DFT results

[PBEsol] MgInAlO4 (R3m), +1% uniaxial strain along [0001] (remark: without LO-TO splitting): top optical phonon = 690 cm⁻¹
[PBEsol] Al2Li2Se3Te (C2): static permittivity = 7.9
[PBEsol] CuRh2Pt (I4/mmm) (remark: doubtful: the average over energy may be far from the value at the Fermi level itself, and can even change the other way): density of states within about 0.2 eV of the Fermi level = 1.018 states/eV per atom
[PET-OMat-S (machine-learned potential)] IrLaCa2Sr (P4/mmm): bulk modulus = 33 GPa
[r²SCAN+D4] Cu3K2RbAsP (R3m): volume = 24.0 Å³ per atom
[PBEsol] InBa2 (I4/mcm): volume = 45.6 Å³ per atom
[HSE06] ZrHf2S6 (Cm), +1% uniaxial strain along [100]: calculated smallest direct gap = 1.952 eV, energy relative to the unstrained cell = 0.629 meV/atom, uniaxial stress, positive in tension = 0.861 GPa
[SG4] ZnPdMg5 (P4/mmm): elastic constant C33 = 66.47 GPa, elastic constant C44 = 41.97 GPa, Poisson's ratio (Hill average) = 0.268, longitudinal speed of sound in a polycrystal = 5.088 km/s, transverse speed of sound in a polycrystal = 2.866 km/s, elastic Debye temperature = 350.8 K
[PBEsol] Ru2PdAl3 (Cmmm): bulk modulus = 205 GPa
[HSE06] monoclinic GaAlO3 (C2/m) (remark: doubtful: it includes the strain energy of another functional's geometry): energy of mixing from Ga2O3 and Al2O3 in the C2/m structure = 18.08 meV/atom
[BEEF-vdW] HfWSi (Pnma): calculated band gap = 0.00 eV
[SOGGA11] InNi4Sb (C2/m): energy of formation = -0.10 eV per atom
[r²SCAN] Hg2Ca3SrGe2 (P-4m2): density = 5.940 g/cm³, mean distance to the nearest neighbour = 3.219 Å, lattice constant a = 5.324 Å, lattice constant c = 7.439 Å, mean distance from Sr to its 8 nearest neighbours = 3.304 Å, mean distance from Ca to its 8 nearest neighbours = 3.230 Å
[r²SCAN] SrRh4P3 (P4/mmm): resistivity from phonons at 300 K (in the basal plane) = 17.72 μΩ cm, resistivity from phonons at 300 K (along c) = 33.26 μΩ cm, electron-phonon coupling constant λ = 0.316, electrons' mean free path at 300 K = 9.008 nm
[MACE-MPA-0 (machine-learned potential)] SnPb5S5Te (P3m1) (remark: without LO-TO splitting): top optical phonon = 251 cm⁻¹
[r²SCAN] PbSi2 (P2/m) (remark: metallic, and in good metals electrons carry most of the heat; the lattice part leaves out scattering by electrons, so may be too high): lowest optical phonon at the zone centre (negative if imaginary) = 32.37 cm⁻¹, mean lattice thermal conductivity at 300 K = 6.419 W/(m K), mean lattice thermal conductivity at 300 K with a single isotope of each element = 6.511 W/(m K)
[r²SCAN+D3(BJ)-ATM] K2YO6Cl (Fm-3m): lowest optical phonon at the zone centre (negative if imaginary) = 172.9 cm⁻¹, mean electronic relative permittivity = 3.837, long-wavelength refractive index (mean over directions) = 1.959, birefringence (extraordinary less ordinary index) = 0.000
[SOGGA] CuIrRuTa (Pmmm): energy of formation = -0.27 eV per atom
[HSE12s] Zn4MgSe3Te2 (Cm), +2% biaxial strain in the (001) plane, other dimensions held: calculated band gap = 2.19 eV
[LDA] AlZn2AgO4 (I-42m): energy of formation = -1.90 eV per atom
[vdW-DF-cx] LuC3O6H3 (R3m): calculated band gap = 3.72 eV
[PBEsol] MnSr2O2Cl2 (I4/mmm), -0.8% uniaxial strain along [001]: lowest optical phonon at the zone centre (negative if imaginary) = 86.65 cm⁻¹
[r²SCAN] MgAu2SrGe (Imm2): electron-phonon coupling constant λ = 0.570, electrons' mean free path at 300 K = 5.495 nm
[PBEsol] In3Pd3Pt3ScZr2 (Imm2): volume = 17.4 Å³ per atom
[r²SCAN] SnSc2Se4 (C2/m): lowest optical phonon at the zone centre (negative if imaginary) = 50.44 cm⁻¹
[r²SCAN] Mg2SSe (I-42d): energy of formation = -1.56 eV per atom
[PET-OMat-S (machine-learned potential)] TlLiGeF6 (P312) (remark: without LO-TO splitting): top optical phonon = 559 cm⁻¹
[PBEsol] SrAuSi (P-6m2) (remark: without LO-TO splitting): top optical phonon = 291 cm⁻¹
[HSE06] MoAlO4 (Cmmm): lowest optical phonon at the zone centre (negative if imaginary) = 158.9 cm⁻¹
[PBEsol] W2TiTa (Fm-3m): bulk modulus = 234 GPa
[DD-r²SCANH+SOC] In2SrI4 (C2/m), at 2 GPa: calculated smallest direct gap = 3.370 eV
[r²SCAN+D3(BJ)] TiPtS2Se2 (P3m1), -3% uniaxial strain along [1-100], other dimensions held (remark: without LO-TO splitting): top optical phonon = 361 cm⁻¹